H₃PO₄-induced splitting of SiF₃-OSi(OH)₃ (SiO₂ model cluster) at its Si–O bond under aqueous conditions, associative path, 1 extra explicit water, 1 M etchant / ωB97M-V/SMD//B3LYP-D4 (remark: this method missed its lab check) / Gibbs energy ΔG of the post-reactive complex relative to the reactants at infinite separation (25 °C): 26.2 kJ/mol
H₃O⁺-assisted Si–O bond cleavage by HF in the low-k organosilicate cluster model Si(CH₃)(OH)₂-OH in aqueous solution, 3 extra explicit H2O, [preassociated etchant] = 1 M, associative mechanism / LC-ωPBE-D3(BJ)/SMD//B3LYP-D4 (remark: this method missed its lab check) / Gibbs energy ΔG of the post-reactive complex relative to the reactants at infinite separation (25 °C): -7.4 kJ/mol
breaking of the W-O bond in a cluster model of WO₃, WO₂(OH)-OWO₂OH, on reaction with H₂PO₄⁻ in the aqueous phase, plus 3 explicit H2O, etchant conc. 1 M, route beginning with attachment of the incoming group to the metal / LC-ωPBE-D3(BJ)/SMD//B3LYP-D4 (remark: this method missed its lab check; includes the metal's uptake of water; the metal may hold too few waters; forms with a further bridge, which can be much lower, were left out) / Gibbs energy ΔG of the post-reactive complex relative to the reactants at infinite separation (25 °C): -60.1 kJ/mol
HF etching of the In-O bond of the In(OH)₂(H₂O)-OSn(OH)₃ cluster (model of an In, Ga, Zn or Sn oxide, e.g. IGZO or ITO) in water, plus 3 explicit H2O, etchant conc. 1 M, route beginning with attachment of the incoming group to the metal / ωB97M-V/SMD//B3LYP-D4 (remark: this method missed its lab check; a structure keeps a stray imaginary mode; includes the metal's uptake of water; the metal may hold too few waters; forms with a further bridge, which can be much lower, were left out) / Gibbs energy ΔG of the post-reactive complex relative to the reactants at infinite separation (25 °C): -90.0 kJ/mol
HF-induced splitting of TaO(OH)₂-OTaO(OH)₂ (Ta₂O₅ model cluster) at its Ta–O bond under aqueous conditions, plus 6 explicit H2O, etchant conc. 1 M, route beginning with attachment of the incoming group to the metal / ωB97M-V/C-PCM//B3LYP-D4 (remark: this method missed its lab check; includes the metal's uptake of water; the metal may hold too few waters; forms with a further bridge, which can be much lower, were left out) / Gibbs energy ΔG of the post-reactive complex relative to the reactants at infinite separation (25 °C): -144.0 kJ/mol
Si-Si bond cleavage in SiH(SiH₃)₂-SiH₃ (a cluster model of silicon) by OH⁻ in aqueous solution, without additional explicit water molecules, etchant 1 mol L⁻¹, associative route / PBE0-D3(BJ)/SMD//B3LYP-D4 (remark: this method missed its lab check; with so few waters the separated reactants lie too high, so the etchant seems too reactive) / Gibbs energy ΔG of the post-reactive complex relative to the reactants at infinite separation (25 °C): -63.8 kJ/mol
the aqueous cleavage of the Si-O bond of Si(OH)-O at a corner of the prism Si6O9, on the edge between its two triangles, whose other corners bear H (a cluster model of SiO2) by water (helped by H3PO4), 3 further explicit waters, etchant at 1 mol/L, associative path / ωB97M-V/C-PCM//B3LYP-D4 (remark: this method missed its lab check) / Gibbs energy ΔG of the post-reactive complex relative to the reactants at infinite separation (25 °C): 25.1 kJ/mol
HF₂⁻ attack, with NH₄⁺, on the Si-Si bond of SiH(OH)-Si in water, at an edge site of a ten-atom Si cluster capped with H that models a Si(100) surface, 3 extra explicit H2O, [preassociated etchant] = 1 M, associative mechanism / r2SCAN-D4/SMD//B3LYP-D4 (remark: this method missed its lab check) / Gibbs energy ΔG of the post-reactive complex relative to the reactants at infinite separation (25 °C): -52.7 kJ/mol
HF-induced splitting of Si(OH)₃-OSi(OH)₃ (SiO₂ model cluster) at its Si–O bond under aqueous conditions, plus 4 explicit H2O, etchant conc. 1 M, proceeding associatively / LC-ωPBE-D3(BJ)/SMD//B3LYP-D4 (remark: this method missed its lab check) / Gibbs energy ΔG of the post-reactive complex relative to the reactants at infinite separation (25 °C): 9.8 kJ/mol
breaking of the Si-Ge bond in a cluster model of SiGe, Si(OH)₃-GeH₃, on reaction with NH₂O⁻ in the aqueous phase, plus 3 explicit H2O, etchant conc. 1 M, proceeding associatively / ωB97M-V/C-PCM//B3LYP-D4 (remark: this method missed its lab check) / Gibbs energy ΔG of the post-reactive complex relative to the reactants at infinite separation (25 °C): -106.2 kJ/mol
the aqueous cleavage of the Si-O bond of Si(CH3)(OCH3)(CH2OC(O)(C(CH3)(=CH2)))-OCH3 by acid hydrolysis with H3O⁺, 3 further explicit waters, etchant at 1 mol/L, associative path / r2SCAN-D4/SMD//B3LYP-D4 (remark: this method missed its lab check) / Gibbs energy ΔG of the post-reactive complex relative to the reactants at infinite separation (25 °C): 14.7 kJ/mol
aqueous-phase F⁻ attack that cleaves the Si–N bond of the SiN_x model cluster Si(OH)₃-NHSiH₃, plus 2 explicit H2O, etchant conc. 1 M, proceeding associatively / ωB97M-V/SMD//B3LYP-D4 (remark: this method missed its lab check) / Gibbs energy ΔG of the post-reactive complex relative to the reactants at infinite separation (25 °C): -12.7 kJ/mol
wet-etch step in which aqueous Cl⁻ breaks the In-O bond of the In₂O₃ cluster model In(OH)₂(H₂O)-OIn(OH)₂(H₂O), plus 3 explicit H2O, etchant conc. 1 M, route beginning with attachment of the incoming group to the metal / PBE0-D3(BJ)/SMD//B3LYP-D4 (remark: this method missed its lab check; a structure keeps a stray imaginary mode; includes the metal's uptake of water; the metal may hold too few waters; forms with a further bridge, which can be much lower, were left out) / Gibbs energy ΔG of the post-reactive complex relative to the reactants at infinite separation (25 °C): -20.9 kJ/mol
HF-induced splitting of Hf(OH)₃-OHf(OH)₃ (HfO₂ model cluster) at its Hf–O bond under aqueous conditions, 1 supplementary explicit water, [etchant] 1 mol/L, the new group coordinating to the metal as the first step / ωB97M-V/C-PCM//B3LYP-D4 (remark: this method missed its lab check; includes the metal's uptake of water; the metal may hold too few waters; forms with a further bridge, which can be much lower, were left out) / Gibbs energy ΔG of the post-reactive complex relative to the reactants at infinite separation (25 °C): -39.5 kJ/mol
NH₃-aided water scission of the Si-O bond in Si(OH)₃-OH, in the aqueous phase, plus 3 explicit H2O, etchant conc. 1 M, proceeding associatively / ωB97M-V/C-PCM//B3LYP-D4 (remark: this method missed its lab check) / Gibbs energy ΔG of the post-reactive complex relative to the reactants at infinite separation (25 °C): 30.2 kJ/mol
the aqueous cleavage of the Si-Ge bond of Si(GeH3)(OH)2-GeH3 (a cluster model of SiGe) by F⁻, 2 further explicit waters, etchant at 1 mol/L, associative path / ωB97M-V/C-PCM//B3LYP-D4 (remark: this method missed its lab check) / Gibbs energy ΔG of the post-reactive complex relative to the reactants at infinite separation (25 °C): -77.9 kJ/mol
reaction Si(OH)F₂-OSi(OH)₃ + HF + HCl (aq, Si-O cleavage, SiO₂ cluster model), 3 extra explicit H2O, [preassociated etchant] = 1 M, associative mechanism / PBE0-D3(BJ)/SMD//B3LYP-D4 (remark: this method missed its lab check) / Gibbs energy ΔG of the post-reactive complex relative to the reactants at infinite separation (25 °C): 14.0 kJ/mol
Al–O bond cleavage by HF in the aluminum silicate cluster model Al(OH)₂(H₂O)-OSi(OH)₃ in aqueous solution, plus 3 explicit H2O, etchant conc. 1 M, route beginning with attachment of the incoming group to the metal / LC-ωPBE-D3(BJ)/SMD//B3LYP-D4 (remark: this method missed its lab check; includes the metal's uptake of water; the metal may hold too few waters; forms with a further bridge, which can be much lower, were left out) / Gibbs energy ΔG of the post-reactive complex relative to the reactants at infinite separation (25 °C): -31.2 kJ/mol
Si–Sb bond rupture of SiH₂(OH)–SbH₂, a Si:Sb cluster model, by water-solvated NH₂O⁻, plus 3 explicit H2O, etchant conc. 1 M, proceeding associatively / LC-ωPBE-D3(BJ)/SMD//B3LYP-D4 (remark: this method missed its lab check) / Gibbs energy ΔG of the post-reactive complex relative to the reactants at infinite separation (25 °C): -75.2 kJ/mol
the aqueous cleavage of the Si-N bond of Si(NH2)2(OH)-NH2 (a cluster model of silicon nitride) by OH⁻ with N(CH3)4⁺, 3 further explicit waters, etchant at 1 mol/L, its parts already together, associative path / r2SCAN-D4/SMD//B3LYP-D4 (remark: this method missed its lab check) / Gibbs energy ΔG of the post-reactive complex relative to the reactants at infinite separation (25 °C): -56.5 kJ/mol
aqueous cleavage of the Sn-O bond of Sn(OH)3-OZn(OH)(H2O)2 (a cluster model of an oxide of In, Ga, Zn or Sn, such as IGZO or ITO) by water, model with 3 extra explicit waters, bond hydrolysis in pure water / ωB97M-V/C-PCM//B3LYP-D4 (remark: this method missed its lab check; includes the metal's uptake of water; the metal may hold too few waters; forms with a further bridge, which can be much lower, were left out) / Gibbs energy ΔG of the post-reactive complex relative to the reactants at infinite separation (25 °C): -83.8 kJ/mol
H₃PO₄-induced splitting of MoO₂(OH)-OMoO₂OH (MoO₃ model cluster) at its Mo–O bond under aqueous conditions, plus 4 explicit H2O, etchant conc. 1 M, route beginning with attachment of the incoming group to the metal / PBE0-D3(BJ)/SMD//B3LYP-D4 (remark: this method missed its lab check; includes the metal's uptake of water; the metal may hold too few waters; forms with a further bridge, which can be much lower, were left out) / Gibbs energy ΔG of the post-reactive complex relative to the reactants at infinite separation (25 °C): -2.8 kJ/mol
HF-induced splitting of WO₂(OH)-OWO₂OH (WO₃ model cluster) at its W–O bond under aqueous conditions, plus 3 explicit H2O, etchant conc. 1 M, route beginning with attachment of the incoming group to the metal / ωB97M-V/SMD//B3LYP-D4 (remark: this method missed its lab check; includes the metal's uptake of water; the metal may hold too few waters; forms with a further bridge, which can be much lower, were left out) / Gibbs energy ΔG of the post-reactive complex relative to the reactants at infinite separation (25 °C): -34.1 kJ/mol
Ge-Ge bond-breaking step in germanium etching by aqueous F⁻ (cluster model Ge(GeH₃)(OH)F-GeH₃), plus 3 explicit H2O, etchant conc. 1 M, proceeding associatively / LC-ωPBE-D3(BJ)/SMD//B3LYP-D4 (remark: this method missed its lab check) / Gibbs energy ΔG of the post-reactive complex relative to the reactants at infinite separation (25 °C): 8.2 kJ/mol
Si–Ge bond cleavage in SiH₂(OH)-GeH₃ (a cluster model of SiGe) by aqueous F⁻ in the presence of NH₄⁺, 3 extra explicit H2O, [preassociated etchant] = 1 M, associative mechanism / ωB97M-V/C-PCM//B3LYP-D4 (remark: this method missed its lab check) / Gibbs energy ΔG of the post-reactive complex relative to the reactants at infinite separation (25 °C): -61.7 kJ/mol
aqueous reaction of the HF₂⁻ ion with HfF₃-NHHf(OH)₃ (a model cluster for the oxidised surface of hafnium nitride) that breaks the Hf–N bond, plus 3 explicit H2O, etchant conc. 1 M, route beginning with attachment of the incoming group to the metal / r2SCAN-D4/SMD//B3LYP-D4 (remark: this method missed its lab check; includes the metal's uptake of water; the metal may hold too few waters; forms with a further bridge, which can be much lower, were left out) / Gibbs energy ΔG of the post-reactive complex relative to the reactants at infinite separation (25 °C): -329.9 kJ/mol
the aqueous cleavage of the Si-H bond of Si(CH3)3-H (a cluster model of hydrogen-rich SiC or SiCO) by F⁻, 3 further explicit waters, etchant at 1 mol/L, associative path / PBE0-D3(BJ)/SMD//B3LYP-D4 (remark: this method missed its lab check) / Gibbs energy ΔG of the post-reactive complex relative to the reactants at infinite separation (25 °C): 12.5 kJ/mol
aqueous cleavage of the Si-O bond of SiF-O at a corner of the prism Si6O9, on the edge between its two triangles, whose other corners bear H (a cluster model of SiO2) by acid hydrolysis with H3O⁺, plus 3 explicit H2O, etchant conc. 1 M, proceeding associatively / ωB97M-V/SMD//B3LYP-D4 (remark: this method missed its lab check; probably too high, as the hydronium must stay beside the bond) / Gibbs energy ΔG of the post-reactive complex relative to the reactants at infinite separation (25 °C): 41.3 kJ/mol
the aqueous cleavage of the Ge-O bond of GeF3-OSi(OH)3 (a cluster model of a silicate of Ge) by HF2⁻, 3 further explicit waters, etchant at 1 mol/L, associative path / r2SCAN-D4/SMD//B3LYP-D4 (remark: this method missed its lab check) / Gibbs energy ΔG of the post-reactive complex relative to the reactants at infinite separation (25 °C): -110.0 kJ/mol
aqueous cleavage of the Si-O bond of Si-OH at a corner of the cube Si8O12, whose other corners bear H (a cluster model of SiO2) by HF2⁻, plus 3 explicit H2O, etchant conc. 1 M, proceeding associatively / LC-ωPBE-D3(BJ)/SMD//B3LYP-D4 (remark: this method missed its lab check) / Gibbs energy ΔG of the post-reactive complex relative to the reactants at infinite separation (25 °C): 42.4 kJ/mol
Zr–O bond cleavage by F⁻ in the zirconium silicate cluster model Zr(OSiH₃)₂(OH)-OSiH₃ in aqueous solution, plus 3 explicit H2O, etchant conc. 1 M, route beginning with attachment of the incoming group to the metal / ωB97M-V/SMD//B3LYP-D4 (remark: this method missed its lab check; includes the metal's uptake of water; the metal may hold too few waters; forms with a further bridge, which can be much lower, were left out) / Gibbs energy ΔG of the post-reactive complex relative to the reactants at infinite separation (25 °C): -29.5 kJ/mol
HBr-induced splitting of AlCl₂(H₂O)-PH₂ (AlP model cluster) at its Al–P bond under aqueous conditions, reactants plus 3 explicit H2O, preformed etchant complex conc. 1 M, incoming group attaches to the metal first / PBE0-D3(BJ)/SMD//B3LYP-D4 (remark: this method missed its lab check; includes the metal's uptake of water; the metal may hold too few waters) / Gibbs energy ΔG of the post-reactive complex relative to the reactants at infinite separation (25 °C): -68.6 kJ/mol